Simulation summary

DFT-r2SCAN run on YPd2Ga3 (P6/mmm) finished: ΔHf = -0.8 eV per atom
DFT-r2SCAN run on Y2AgCd (P4/mmm) finished: ΔHf = -0.4 eV per atom
DFT (LDA) run on SrPb (Pm-3m) finished: ΔHf = -0.6 eV per atom
DFT-r2SCAN run on Li7BaZn (P4/mmm) finished: ΔHf = 0.0 eV per atom
DFT-r2SCAN run on Li2SrMg5P2 (P4/nmm) finished: ΔHf = -0.5 eV per atom
DFT-r2SCAN run on KOH (caustic potash) (P21/c) finished: ΔHf = -1.4 eV per atom; vs measured: KOH (α, P21/m): formation enthalpy = -424.72 kJ/mol (298.15 K, solution calorimetry)
r²SCAN+rVV10 run on TlCuThTe2Se (Cmcm) finished: ΔHf = -1.0 eV per atom
DFT-r2SCAN run on LaRuPtSi2 (I-4m2) finished: ΔHf = -1.0 eV per atom